First-principles data

Q: What does r²SCAN give for DyTa7O19 (P-6c2, #188) (remark: 4f levels left out)?
A: The calculated E_gap is 3.80 eV.

Q: What does r²SCAN give for MnV2N3 (Cmcm, #63)?
A: The calculated E_gap is 0.00 eV.

Task: estimate the HSE result for orthorhombic silicon disulfide.
Answer: calculated E_gap 3.84 eV

Task: estimate the r²SCAN result for Lu3Sc2Ge3 (P6_3/mcm, #193).
Answer: calculated E_gap 0.00 eV

Q: What does HSE give for tetragonal zirconium oxysulfide?
A: The calculated E_gap is 1.66 eV.

Q: What does HSE give for Sc2GeS5 (Imm2, #44)?
A: The calculated E_gap is 2.20 eV.

Task: estimate the HSE result for Be2AlPN4 (I-42m, #121).
Answer: calculated E_gap 4.87 eV

Q: What does GW (G₀W₀@r2SCAN) give for KTlSe (R3m, #160) (start: r²SCAN)?
A: The calculated E_gap is 2.35 eV.